Simulation summary

Task: estimate the ωB97M-V//r2SCAN+rVV10 with a CCSD(T) cluster correction result for the reaction SnH4(g) + H* → SnH3* + H2(g) (exchange with a surface group; the two bonds swap partners) at a surface Ge atom on Ge(110):H (slab model with a 1.36 nm² lateral cell) (remark: not checked against measurements; other bonds change too; the product isn't quite the equation's).
Answer: E(separated products) − E(separated reactants) 0.31 eV, E_rxn with the gaseous product still adsorbed, relative to the separated reactants 0.25 eV and desorption energy E_des (gaseous product) 0.06 eV

Task: estimate the CCSD(T)//ωB97X-D3(BJ) result for the gas-phase dissociative ionization e⁻ + C2H5 → CH3 + CH2⁺ + 2 e⁻ (parent molecule: ethyl radical) (remark: not checked against measurements).
Answer: thermodynamic threshold energy at 0 K 14.54 eV

Task: estimate the CCSD(T)//ωB97X-D3(BJ) result for cleavage of the SnH3–Cl bond in gas-phase SnH3Cl (remark: not checked against measurements).
Answer: bond dissociation energy at 0 K 3.94 eV

Task: estimate the HSE06 hybrid DFT result for a Ga vacancy (VGa) in β-Ga2O3 (space group C2/m) (4-fold O-coordinated Ga site, mean distance 1.84 Å, total magnetic moment 2 μB for q = +1 and 1 μB for q = 0) (remark: the same atoms are lower as another defect; one charge is never the lowest (negative U); such barriers missed their lab check, and real ones can be far lower).
Answer: Marcus barrier for electron capture in charge state +1 0.25 eV

Task: estimate the transition-state theory on r2SCAN+rVV10 result for the reaction N-SiH2I* + NH2 → N-SiHI* + NH3 (hydrogen abstraction by a radical; following N-H* + SiH2I2 → N-SiH2I* + HI; the grafted Si is bonded to one NH of the surface) on β-Si3N4(0001) with 6.0 NH2 and 6.0 NH per nm² (1.50 nm² cell) (remark: not checked against measurements).
Answer: log10 of the pseudo-first-order rate constant (s⁻¹) for reaction of a free site with the gas at 1 Torr and 100 °C 5.0, log10 of the pseudo-first-order rate constant (s⁻¹) for reaction of a free site with the gas at 1 Torr and 200 °C 4.6, log10 of the pseudo-first-order rate constant (s⁻¹) for reaction of a free site with the gas at 1 Torr and 300 °C 4.4, log10 of the pseudo-first-order rate constant (s⁻¹) for reaction of a free site with the gas at 1 Torr and 400 °C 4.3, log10(k/s⁻¹) from the adsorbed state at 100 °C 10.8 and log10(k/s⁻¹) from the adsorbed state at 200 °C 10.9

Q: What does transition-state theory on ωB97M-V//r2SCAN+rVV10 give for tricarbonyl(trimethylenemethane)ruthenium adsorbed on a full inhibitor layer of bis(dimethylamino)dimethylsilane (bound by SiMe2(NMe2)2 + H* → SiC4H12N* + C2H7N; 1.7 per nm²), less one molecule per cell, on amorphous HfO2 with 6.7 OH/nm² (1.19 nm² of surface per supercell) (remark: not checked against measurements; one patch of a glass that a learned potential made; with estimated vibrations)?
A: The Arrhenius activation energy of molecular desorption at 250 °C is 0.95 eV, the decadic logarithm of the molecular desorption rate constant in s⁻¹ at 150 °C is 5.8, the decadic logarithm of the molecular desorption rate constant in s⁻¹ at 250 °C is 7.9 and the decadic logarithm of the molecular desorption rate constant in s⁻¹ at 350 °C is 9.4.

Task: estimate the r2SCAN-D4//ωB97X-D3(BJ) result for the gas-phase ion-pair formation e⁻ + MoMeF → MoF⁺ + CH3⁻ + e⁻ (remark: not checked against measurements).
Answer: thermodynamic threshold energy at 0 K 10.70 eV

Q: What does r2SCAN meta-GGA give for Si at the Al Σ3 (112)[1-10] symmetric tilt GB (fcc) (optimal segregation site, A = 0.78 nm² per solute atom)?
A: The solute-to-nearest-Al distance for the Si solute is 2.66 angstrom, the net Bader charge of the Si solute is -2.07 e and the Voronoi volume VV of solute Si is 15.1 Å3.

Q: What does TASK on r2SCAN geometries give for bulk GaAs (F-43m) in which 1.56% of the gallium sites are occupied by beryllium (impurity density 3.4×10²⁰ cm⁻³) (neutral dopants arranged periodically, fixed undoped r2SCAN cell, without spin-orbit interaction) (remark: the same calculation in HSE06 missed its lab check)?
A: The calculated Δ(EC − EV) on doping for the host-like band edges is 0.008 eV.

Task: estimate the ωB97M-V/SMD//B3LYP-D4 result for the second transition state in the aqueous cleavage of the Si-H bond of Si(SiH3)(PH2)(OH)-H (a cluster model of silicon with phosphorus) by HF2⁻ (3 further explicit waters, etchant at 1 mol/L, associative path; at this point: Si-H breaks and H transfer).
Answer: Wiberg bond index (WBI) for the Si-H bond to the departing group 0.34, IAO-derived charge of the silicon center 1.13 e and intrinsic atomic orbital (IAO) charge of the departing hydrogen -0.32 e

Task: estimate the rev-vdW-DF2//r2SCAN+rVV10 result for the reaction Zn* + 2 F* + C2H6(g) → Zn vacancy + ZnF(C2H5)(g) + HF(g) at a top Zn atom (originally bonded to 4 F and 1 O) on fluorinated wurtzite ZnO (10-10) surface with an F coverage of 11.9 nm⁻² (periodic surface cell, 1.34 nm² in area) (remark: r2SCAN+rVV10 missed its lab check on which materials etch; the surface is metastable, as it has a lower form).
Answer: overall energy of reaction per atom etched 2.85 eV

Task: estimate the r2SCAN on r2SCAN+rVV10 geometries result for a surface Si atom (bonded to F and 3 O, and to N of the adsorbate; 1.4 Å below the adsorbate-free surface's top heavy atom) beside intact adsorbed pyridine on F/a-SiO2 at 4.1 F atoms nm⁻² (θ = 0.69 nm⁻²) (remark: one small patch, and a learned potential made the glass; the surface is metastable, as it has a lower form).
Answer: initial-state Bader charge of Si (no core hole) 3.25 e and Bader charge on core-ionised Si, counting the hole's positive charge 3.43 e